Within PW6B95-D3(BJ)//ωB97X-D3(BJ), the gas-phase ligand exchange RuO(CH3)2F2 + Al(CH3)3 → RuO(CH3)3F + Al(CH3)2F (remark: not checked against measurements) is found to have a 298 K reaction enthalpy of -163.0 kJ/mol.

Within CCSD(T)//ωB97X-D3(BJ), the gas-phase ligand exchange Ni(CH2CHCH2)Cp + SiF4 → NiCpF + SiF3CH2CHCH2 (remark: not checked against measurements; a large T1 diagnostic) is found to have a 298 K reaction enthalpy of 183.8 kJ/mol.

the gas-phase protolysis IrH2F4 + H2 → IrH3F3 + HF was studied in r2SCAN-D4//ωB97X-D3(BJ) (remark: the same calculation in ωB97M-V missed its lab check on transition metals' reaction enthalpies; a species has a lower, rearranged form; strong spin-orbit coupling is left out; a species is a high-lying quartet, not what would really form), where its 298 K reaction enthalpy equals 49.5 kJ/mol.

the gas-phase reaction RuOF4 + H2O2 → RuO(OOH)F3 + HF was studied in PBE0-D3(BJ)//ωB97X-D3(BJ) (remark: the same calculation in ωB97M-V missed its lab check on transition metals' reaction enthalpies), where its 298 K reaction enthalpy equals -68.1 kJ/mol.

Within PBE0-D3(BJ)//ωB97X-D3(BJ), the gas-phase oxidative addition Mo(CH2CHCHCH2)2 + SiH4 → MoH(CH2CHCHCH2)2(SiH3) (remark: the same calculation in ωB97M-V missed its lab check on transition metals' reaction enthalpies; the bond is only partly broken in the product) is found to have a 298 K reaction enthalpy of -151.2 kJ/mol.

Within PW6B95-D3(BJ)//ωB97X-D3(BJ), the gas-phase ligand exchange Ru(acac)2(CO)2 + Al(CH3)2Cl → Ru(acac)Cl(CO)2 + Al(acac)(CH3)2 (acac: acetylacetonate) (remark: not checked against measurements) is found to have a 298 K reaction enthalpy of -35.7 kJ/mol.

Within PBE0-D3(BJ)//ωB97X-D3(BJ), the gas-phase ligand exchange MoOCl3 + Zn(C2H5)2 → MoO(C2H5)Cl2 + Zn(C2H5)Cl (remark: not checked against measurements) is found to have a 298 K reaction enthalpy of -85.5 kJ/mol.

the reaction MoOF4(g) + SiHCl3(g) → MoO(SiCl3)F3(g) + HF(g) was studied in PW6B95-D3(BJ)//ωB97X-D3(BJ) (remark: not checked against measurements), where its 298 K reaction enthalpy equals 90.5 kJ/mol.

the vapor-phase conversion of SiHCl3 and SiH4 into SiH2Cl2 and SiH3Cl by exchange of ligands was studied in ωB97M-V//ωB97X-D3(BJ) (remark: not checked against measurements), where its 298 K reaction enthalpy equals 8.0 kJ/mol, its Δ_rG(100 °C, 1 bar) equals 1.0 kJ/mol, its Δ_rG(200 °C, 1 bar) equals -0.9 kJ/mol, its Δ_rG(300 °C, 1 bar) equals -2.6 kJ/mol and its Δ_rG(400 °C, 1 bar) equals -4.4 kJ/mol.

Within ωB97M-V//ωB97X-D3(BJ), the gas-phase reaction of (η5-C5H5)Ni(NO) with HCl to form NiCl(NO) and C5H6 (remark: this method missed its lab check on transition metals' reaction enthalpies; spin-contaminated) is found to have a 298 K reaction enthalpy of 35.8 kJ/mol, a Δ_rG(100 °C, 1 bar) of 22.5 kJ/mol, a Δ_rG(200 °C, 1 bar) of 19.1 kJ/mol, a Δ_rG(300 °C, 1 bar) of 15.8 kJ/mol and a Δ_rG(400 °C, 1 bar) of 12.7 kJ/mol.

the gas-phase ligand exchange Mo(CH2CHCH2)Cp(CO)2 + SiCl4 → MoCpCl(CO)2 + SiCl3CH2CHCH2 was studied in ωB97M-V//ωB97X-D3(BJ) (remark: not checked against measurements), where its 298 K reaction enthalpy equals 82.7 kJ/mol, its Δ_rG(100 °C, 1 bar) equals 62.3 kJ/mol, its Δ_rG(200 °C, 1 bar) equals 57.8 kJ/mol, its Δ_rG(300 °C, 1 bar) equals 53.3 kJ/mol and its Δ_rG(400 °C, 1 bar) equals 49.0 kJ/mol.

Within PBE0-D3(BJ)//ωB97X-D3(BJ), the vapor-phase conversion of SiH2(CH3)2 and AlH3 into SiH3CH3 and AlH2(CH3) by exchange of ligands (remark: not checked against measurements) is found to have a 298 K reaction enthalpy of -1.4 kJ/mol.

the bimolecular gas-phase abstraction step Cl + Ta(CH3O)5 → Ta(CH3O)4(HCHO) + HCl was studied in PBE0-D3(BJ)//ωB97X-D3(BJ) (remark: the same calculation in ωB97M-V missed its lab check on transition metals' reaction enthalpies), where its 298 K reaction enthalpy equals -47.5 kJ/mol.

Within PBE0-D3(BJ)//ωB97X-D3(BJ), the gas-phase ligand exchange Ir(cod)Cp + Al(CH3)3 → Ir(CH3)(cod) + Al(CH3)2Cp (cod: 1,5-cyclooctadiene) (remark: not checked against measurements) is found to have a 298 K reaction enthalpy of 169.1 kJ/mol.

the gas-phase ligand exchange Hf(N(CH3)2)3Cp + Si2H6 → HfH(N(CH3)2)2Cp + CH3N(CH3)SiH2SiH3 was studied in PW6B95-D3(BJ)//ωB97X-D3(BJ) (remark: not checked against measurements), where its 298 K reaction enthalpy equals 47.1 kJ/mol.

Within r2SCAN-D4//ωB97X-D3(BJ), the gas-phase ligand substitution of IrH(CO)4 with SiH3N(CH3)2, giving Ir(N(CH3)2)(CO)4 and releasing SiH4 (remark: not checked against measurements) is found to have a 298 K reaction enthalpy of 137.6 kJ/mol.

Within PBE0-D3(BJ)//ωB97X-D3(BJ), the vapor-phase conversion of SiHCl3 and In(CH3)3 into SiCl3CH3 and InH(CH3)2 by exchange of ligands (remark: not checked against measurements) is found to have a 298 K reaction enthalpy of -45.0 kJ/mol.

Within ωB97M-V//ωB97X-D3(BJ), the gas-phase protonolysis SiH2(N(CH3)2)(NH2) + NH3 → SiH(N(CH3)2)(NH2)2 + H2 is found to have a 298 K reaction enthalpy of -61.9 kJ/mol, a Δ_rG(100 °C, 1 bar) of -48.5 kJ/mol, a Δ_rG(200 °C, 1 bar) of -45.3 kJ/mol, a Δ_rG(300 °C, 1 bar) of -42.5 kJ/mol and a Δ_rG(400 °C, 1 bar) of -40.1 kJ/mol.

the conversion of Rh(acac)(CO) to RhH(acac)Br(CO) by vapor-phase oxidative addition of HBr (acac: acetylacetonate) was studied in PBE0-D3(BJ)//ωB97X-D3(BJ) (remark: the same calculation in ωB97M-V missed its lab check on transition metals' reaction enthalpies), where its 298 K reaction enthalpy equals -144.0 kJ/mol.

the vapor-phase conversion of IrCl3 into IrHCl3I via HI oxidative addition was studied in PBE0-D3(BJ)//ωB97X-D3(BJ) (remark: the same calculation in ωB97M-V missed its lab check on transition metals' reaction enthalpies; strong spin-orbit coupling is left out), where its 298 K reaction enthalpy equals -76.3 kJ/mol.

Within ωB97M-V//ωB97X-D3(BJ), the gas-phase reaction Pt(CH3)2(CO)2 + CH3OH → Pt(CH3O)(CH3)(CO)2 + CH4 (remark: this method missed its lab check on transition metals' reaction enthalpies) is found to have a 298 K reaction enthalpy of -12.0 kJ/mol, a Δ_rG(100 °C, 1 bar) of 2.2 kJ/mol, a Δ_rG(200 °C, 1 bar) of 6.0 kJ/mol, a Δ_rG(300 °C, 1 bar) of 9.7 kJ/mol and a Δ_rG(400 °C, 1 bar) of 13.5 kJ/mol.

Within r2SCAN-D4//ωB97X-D3(BJ), the gas-phase addition MoOF4 + N2H4 → Mo(NH2NH)(OH)F4 (remark: not checked against measurements) is found to have a 298 K reaction enthalpy of -28.8 kJ/mol.

the vapor-phase conversion of Ta(CH3)F4 and Al(CH3)3 into Ta(CH3)2F3 and Al(CH3)2F by exchange of ligands was studied in PW6B95-D3(BJ)//ωB97X-D3(BJ) (remark: not checked against measurements), where its 298 K reaction enthalpy equals -22.5 kJ/mol.

the gas-phase reaction CH3CH2NCH2 → CH2NCH2 + CH3 was studied in r2SCAN+rVV10//PBE0-D3(BJ) (remark: not checked against measurements), where its ΔH_298K of reaction equals 283.4 kJ/mol.

the gas-phase abstraction Ru(butadiene)(ethylbenzene) + O -> Ru(cyclo[C(CH2CH2)CHCHCHCHCH])(CH2CHCHCH2) + OH (PhEt: ethylbenzene) was studied in PW6B95-D3(BJ)//ωB97X-D3(BJ) (remark: the same calculation in ωB97M-V missed its lab check on transition metals' reaction enthalpies), where its 298 K reaction enthalpy equals -7.6 kJ/mol.

Within CCSD(T)//ωB97X-D3(BJ), the gas-phase abstraction TiCpCl3 + GeH3 → TiCpCl2 + GeH3Cl (remark: the same calculation in ωB97M-V missed its lab check on transition metals' reaction enthalpies) is found to have a 298 K reaction enthalpy of -53.8 kJ/mol.

Within ωB97M-V//ωB97X-D3(BJ), the vapor-phase conversion of TaI5 and SiCl4 into TaClI4 and SiCl3I by exchange of ligands (remark: not checked against measurements) is found to have a 298 K reaction enthalpy of 1.1 kJ/mol, a Δ_rG(100 °C, 1 bar) of -7.4 kJ/mol, a Δ_rG(200 °C, 1 bar) of -10.0 kJ/mol, a Δ_rG(300 °C, 1 bar) of -12.6 kJ/mol and a Δ_rG(400 °C, 1 bar) of -15.2 kJ/mol.

the vapor-phase conversion of Mo(CH3)2Cl2 and Al(CH3)3 into Mo(CH3)3Cl and Al(CH3)2Cl by exchange of ligands was studied in PBE0-D3(BJ)//ωB97X-D3(BJ) (remark: not checked against measurements), where its 298 K reaction enthalpy equals -27.1 kJ/mol.

the vapor-phase conversion of GeCl4 and In(CH3)3 into GeCl3CH3 and In(CH3)2Cl by exchange of ligands was studied in r2SCAN-D4//ωB97X-D3(BJ) (remark: not checked against measurements), where its 298 K reaction enthalpy equals -116.7 kJ/mol.

the gas-phase oxidative addition Ir(Me-amd)(CO) + CH3CH2I → Ir(Me-amd)(C2H5)I(CO) (Me-amd: N,N'-dimethylacetamidinate) was studied in ωB97M-V//ωB97X-D3(BJ) (remark: this method missed its lab check on transition metals' reaction enthalpies), where its 298 K reaction enthalpy equals -241.8 kJ/mol, its Δ_rG(100 °C, 1 bar) equals -168.8 kJ/mol, its Δ_rG(200 °C, 1 bar) equals -148.7 kJ/mol, its Δ_rG(300 °C, 1 bar) equals -128.6 kJ/mol and its Δ_rG(400 °C, 1 bar) equals -108.7 kJ/mol.

Within PW6B95-D3(BJ)//ωB97X-D3(BJ), the gas-phase reaction TiH2I2 + H2 → TiH3I + HI (remark: the same calculation in ωB97M-V missed its lab check on transition metals' reaction enthalpies) is found to have a 298 K reaction enthalpy of 188.9 kJ/mol.

the gas-phase silylation Nb(CH3)3Cl2 + Si2H6 → Nb(SiH3)(CH3)2Cl2 + SiH3CH3 was studied in ωB97M-V//ωB97X-D3(BJ) (remark: not checked against measurements), where its 298 K reaction enthalpy equals -21.0 kJ/mol, its Δ_rG(100 °C, 1 bar) equals -18.2 kJ/mol, its Δ_rG(200 °C, 1 bar) equals -18.1 kJ/mol, its Δ_rG(300 °C, 1 bar) equals -18.0 kJ/mol and its Δ_rG(400 °C, 1 bar) equals -18.0 kJ/mol.